First-principles data

* In₂PI [R3m, no. 160]: PBE+D3(BJ) density 4.763 g/cm³, mean distance to the nearest neighbour 2.793 Å, lattice constant a 4.211 Å, lattice constant c 26.40 Å, mean distance from the I site to its 3 nearest neighbours 3.089 Å
* Cd₂PCl, ultrathin sheet, uniaxial strain of +2.4% in the sheet plane, transverse to the shortest primitive vector, no Poisson relaxation: PBE+D3 (remark: doubtful) electron affinity 4.39 eV
* Ti₂V₂Si₃Pd [Pm, no. 6], +2% [001] uniaxial strain: r2SCAN meta-GGA calculated band gap 0.00 eV
* WNbCN [Pmma, no. 51]: SCAN density of states within about 0.2 eV of the Fermi level 0.202 states/eV per atom
* 211 MAX phase AlNb₂C, +1.5% biaxial strain parallel to (0001), zero out-of-plane strain: PET-OMat-S (machine-learned potential) energy relative to the unstrained cell 6.988 meV/atom, mean in-plane stress, positive in tension 4.894 GPa
* Ga2SeS, sheet: GGA-PBE calculated band gap 2.40 eV
* IrNiCo₁₀ [P3m1, no. 156]: GGA-PBE density of states within about 0.4 eV of the Fermi level 1.044 states/eV per atom, spin polarisation near the Fermi level -50.59 %, largest spin moment on one atom 1.720 μB
* InGaSeTe [Ima2]: SCAN calculated smallest direct gap 0.716 eV
* Cs2CuAlBr6 [Fm-3m]: HSE03 calculated smallest direct gap 1.298 eV
* AlSb: GGA-PBE lattice constant a 6.232 Å, density 4.082 g/cm³, mean distance to the nearest neighbour 2.699 Å, shortest distance from Al to another atom 2.699 Å; vs experiment: a = 6.14 Å (cubic), density = 4.26 g/cm³ (300 K)
* IrAsI, ultrathin sheet, biaxially strained in plane by +1.5%: PET-OMat-S (machine-learned potential) energy relative to the unstrained cell 4.297 meV/atom, mean in-plane stress, positive in tension 1.016 N/m
* ReMo₃S₈ [Pm, no. 6]: PBE+D3(BJ) shortest distance from Mo to its first shell of neighbours 2.397 Å, longest distance from Mo to its first shell of neighbours 2.441 Å
* Ti₂Si₃C₃Sn₂ [R3m, no. 160]: r2SCAN meta-GGA energy of formation 0.28 eV/atom
* Ni₂CaO₄ [I4₁/a, no. 88]: GGA-PBE energy of formation -1.39 eV/atom
* PbSi₃C₂Ge₂ [Cmm2, no. 35]: r2SCAN meta-GGA longest distance from Pb to its first shell of neighbours 2.691 Å
* Al₂YLuO₆ [R32, no. 155]: GGA-PBEsol mean electron mass 1.47 m_e
* VZrTe₈ [P422, no. 89]: GGA-PBE (remark: doubtful: it includes the strain energy of another functional's geometry) energy of formation -0.35 eV/atom
* VInN₂Cl₂ [Cm, no. 8]: PBE+D3(BJ) shortest distance from N to its first shell of neighbours 1.647 Å, longest distance from N to its first shell of neighbours 2.148 Å
* tolbachite (CuCl₂): r2SCANh net moment 0.00 μB/atom
* Al₂In₃ScN₆ [P3m1, no. 156]: DFT-LDA mean electron mass 0.18 m_e
* ZnCd₃Te₄ [Cm, no. 8], (001) in-plane biaxial strain of +1.5%: PET-OMAD-S (machine-learned potential) energy relative to the unstrained cell 2.525 meV/atom, mean in-plane stress, positive in tension 0.816 GPa
* Mo₂SSe₃ [P3m1, no. 156], +3.6% [0001] uniaxial strain: DFT-LDA calculated smallest direct gap 0.965 eV
* HfN [Fm3̄m, no. 225], fixed HfC cell: GGA-PBEsol (remark: without LO-TO splitting) top optical phonon 436 cm-1
* Cr₄CaS₈ [R3̄m, no. 166], opposite spins on successive (101̄0) layers: GGA-PBE density of states within about 0.4 eV of the Fermi level 0.478 states/eV per atom, largest spin moment on one atom 2.444 μB
* WAs₂O₇ [P2₁/c, no. 14], (010) in-plane biaxial strain of +1.6%: DFT-LDA energy relative to the unstrained cell 2.181 meV/atom, mean in-plane stress, positive in tension 1.604 GPa
* VWS₂Se₂ [P3m1, no. 156]: optB88-vdW density of states within about 0.4 eV of the Fermi level 0.301 states/eV per atom, spin polarisation near the Fermi level -22.30 %, largest spin moment on one atom 0.861 μB
* Al5PSb4 [R3m]: GGA-PBE volume 28.3 Å³/atom
* CoCuSr₄N₄ [C2/m, no. 12], (001) in-plane biaxial strain of +1%: PET-MAD-S 1.6 (machine-learned potential) volume 18.6 Å³/atom
* Ca₄PNbS₈ [C2/m, no. 12]: PBE0 calculated band gap 0.00 eV
* ZnCd₃Se₄ [P4̄3m, no. 215]: Stillinger-Weber (force field) longitudinal speed of sound in a polycrystal 4.200 km/s, transverse speed of sound in a polycrystal 2.366 km/s, elastic Debye temperature 263.2 K
* AlGaB₂P₄ [Pmm2, no. 25]: DFT-LDA calculated smallest direct gap 1.166 eV
* TaNa₃S₄ [I4̄3m, no. 217]: revTPSS volume 22.8 Å³/atom